First-principles data

Compound	Symmetry	Case	Method	Remark	Result	experiment
MnBi	P63/mmc, no. 194	-	LDA	-	density of states within about 0.2 eV of the Fermi level 0.574 states/eV per atom; spin polarisation near the Fermi level -3.04 %; largest spin moment on one atom 3.424 μB	ordered moment 3.8 μB (powder, for Mn, 293 K, form factor extrapolated to H = 0, neutron diffraction)
MgCd3S4	R3m, no. 160	Au_Mg, 1 in every 4 substituted	PBEsol	doubtful: the moment doesn't fit the electron count, so bands are partly filled on this k-mesh	net spin moment of the cell 0.736 μB; largest spin moment on one atom 0.190 μB	-
MoFe2B4	Immm	(001) surface, 12.5 Å film	LDA	doubtful: it includes the strain energy of another functional's geometry	surface energy 3.18 J/m2	-
wulfenite (PbMoO4)	I41/a	Nb substituting for Mo, 1 in 4	r2SCAN	doubtful: the moment doesn't fit the electron count, so bands are partly filled on this k-mesh	net spin moment of the cell 0.695 μB; largest spin moment on one atom 0.067 μB	-
anticotunnite Na2S	-	neutral V_Na (3-fold site), 24-atom host supercell	PBE+D3	-	net spin moment of the cell 0.920 μB; largest spin moment on one atom 0.155 μB	-
RuCu4Al10	R-3m, no. 166	-	MACE-MPA-0 (machine-learned potential)	-	shear modulus (Hill average) 45.84 GPa; Young's modulus (Hill average) 119.2 GPa; elastic constant C11 162.8 GPa; elastic constant C12 68.58 GPa; elastic constant C13 65.41 GPa; elastic constant C33 172.0 GPa	-
Si5CGe4(11-20)	R3m, no. 160	7.5-Å-thick slab	r2SCAN	-	density of states within about 0.2 eV of the Fermi level 0.218 states/eV per atom	-
Sc2YInO6	R3, no. 146	neutral In_i, 40-atom host supercell	PBE0	-	calculated gap between filled and empty levels 2.049 eV; net spin moment of the cell 1 μB; largest spin moment on one atom 0.083 μB	-
Hf2Nb4C5	C2, no. 5	-	PBEsol	-	calculated gap between filled and empty levels 0.000 eV	-
RuFe2Pd	P4/mmm, no. 123	-	PBEsol	not the ground state; without LO-TO splitting	top optical phonon 237 cm-1	-
SiGe	P1, no. 1	neutral V_Si (site 4 of 5), Ge-rich limit, 30-atom supercell	r2SCAN	doubtful	defect formation energy 3.08 eV	-
LiGaS2	Pna21	(010) surface, 15.8 Å film	PBE0@PBE	-	ionization energy 7.51 eV	-
Si2CGe	Cm	(010) surface, 5.1 Å film	LDA	-	density of states within about 0.2 eV of the Fermi level 0.403 states/eV per atom	-
MgZn2O3(100)	C2, no. 5	14.5-Å-thick slab	rigid-ion Morse (force field)	-	surface energy 1.29 J/m2	-
W2GeSi3(010)	Amm2, no. 38	9.1-Å-thick slab	PBEsol	doubtful	density of states within about 0.2 eV of the Fermi level 0.487 states/eV per atom	-
Ca2F3Cl	R3m, no. 160	-	WC	doubtful	hole mass (harmonic mean over directions) 1.944 m_e	-
Ni2GeSi(010)	P21/m, no. 11	8.4-Å-thick slab	PBEsol	-	mean distance to the nearest neighbour 2.264 Å; distance between the film's outermost nuclei 6.920 Å; shortest distance between two atoms 2.224 Å	-
wurtzite ZnSe(10-10)	P63mc, no. 186	10.3-Å-thick slab	PBEsol	-	ionization energy 5.66 eV	ZnSe (F-43m): ionisation energy 6.82 eV (vacuum-cleaved surface)
GaAl4As3Sb2(11-20)	R3m, no. 160	4.2-Å-thick slab	PBE	-	surface energy 0.45 J/m2	-
B1 LiCl(110)	-	9.0-Å-thick slab	PBE+D3	doubtful: it includes the strain energy of another functional's geometry	surface energy 0.62 J/m2	-
SnGe2N4	Imma	neutral N vacancy (next to 3 Ge and 1 Sn), 28-atom cell	PBE	-	mean outward shift of the defect site's first shell of neighbours 0.013 Å; largest shift of a host atom 0.134 Å	-
GeSi3O8	Pmmm, no. 47	neutral V_O (site 2 of 4), 36-atom host supercell	HSE06@PBE	-	calculated widest gap near the Fermi level 3.949 eV; calculated gap between filled and empty levels 3.949 eV	-
Cs2AuCuO2	C2/m	-	PBEsol	-	volume 27.4 Å³/atom	-
TaVN2(11-20)	P-6m2, no. 187	4.3-Å-thick slab	r2SCAN	-	density of states within about 0.2 eV of the Fermi level 0.322 states/eV per atom; spin polarisation near the Fermi level 30.24 %; largest spin moment on one atom 1.104 μB	-